Simulation summary

We ran transition-state theory on HSE06-D3(BJ)//r²SCAN+rVV10 with a ωB97M-V cluster correction on the reaction SiH2(g) + Cl* → SiH2Cl* (insertion in a surface bond) at a surface Si atom that is rebonded to a step on Cl-covered Si(001)-2×1 with rebonded SB steps (4.73 nm² cell) (remark: not checked against measurements; a higher saddle may lie on the way; a structure isn't fully relaxed) and found that its log10 of the reaction rate per free site in s⁻¹ from the gas at 1 Torr and 400 °C is 4.8, its log10 of the reaction rate per free site in s⁻¹ from the gas at 1 Torr and 600 °C is 4.1, its log10 of the reaction rate per free site in s⁻¹ from the gas at 1 Torr and 800 °C is 3.8 and its log10 of the reaction rate per free site in s⁻¹ from the gas at 1 Torr and 1000 °C is 3.6.